First-principles data

LiGaSe2 in #122; r2SCAN; phononic thermal conductivity κph parallel to the crystallographic a axis at 300 K from the BTE at the r2SCAN level 9.23 W/(m K); b-axis κl at T = 300 K obtained by solving the BTE with the r²SCAN functional 9.23 W/(m K); c-axis lattice thermal conductivity at 300 K from the Boltzmann transport equation with r2SCAN 13.46 W/(m K); mean free path above which phonons carry half of the heat at 300 K (Boltzmann transport, r²SCAN) 143.1 nm; κL (avg., isotopically pure, 300 K, r2SCAN-BTE) 11.06 W/(m K); proportion of heat-carrying phonon scattering due to four-phonon interactions in an r2SCAN BTE calculation at 300 K 13.2 %
Cu2SiSe3 in #9; AMSET without the carriers' screening of phonons (r2SCAN's bands fitted to HSE06's, with spin-orbit coupling); relative contribution of polar optical phonons to hole scattering in the pure crystal at 600 K 90 %; ratio of the maximum p-type power factor along the best axis to the worst-axis power factor at the same carrier concentration (AMSET, 600 K) 3.4; peak thermoelectric power factor (PF) for holes along the most favorable axis calculated with AMSET at 600 K 46.2 μW/(cm K²); electrical conductivity σ computed with AMSET for 10¹⁹ cm⁻³ hole doping at 600 K 47 S/cm; AMSET-calculated mobility at 600 K for a hole concentration of 10¹⁹ cm⁻³ 29 cm2/V·s
TlCuZrS3 in Cmcm; HSE06+D3; theoretical energy gap 1.46 eV
Sr3GaN3 in #176; r2SCAN (remark: without LO-TO splitting); maximum zone-center phonon frequency (no LO-TO splitting) 593 cm⁻¹